Simulation summary

crystal, case, method, remark, "log10 of the rate of crossing the barrier in s⁻¹ (from the gas at 1 Torr, per free site, 25 °C)", "log10 of the rate of crossing the barrier in s⁻¹ (from the gas at 1 Torr, per free site, 250 °C)", "log10 of the rate of crossing the barrier in s⁻¹ (from the gas at 1 Torr, per free site, 600 °C)", "log10 of the rate constant of crossing the barrier in s⁻¹ (from the adsorbed state, 25 °C)", "log10 of the rate constant of crossing the barrier in s⁻¹ (from the adsorbed state, 250 °C)", "log10 of the rate constant of crossing the barrier in s⁻¹ (from the adsorbed state, 600 °C)"
α-cristobalite SiO2(101) slab terminated by 4.9 single Si–OH groups per nm² of surface, "etch step (*O)SnF3 + HF(g) → *OH + SnF4(g) (HF breaking the last Sn-O back bond; once the site has reacted with 2 HF; Sn in place of the reacting Si atom; the site also has a dative bond to *OH), 1.63 nm² cell", transition-state theory on rev-vdW-DF2//r²SCAN+rVV10, r2SCAN+rVV10 missed its lab check on barriers; the products lie above the transition state, -2.0, -0.2, 0.9, -1.5, 4.5, 7.7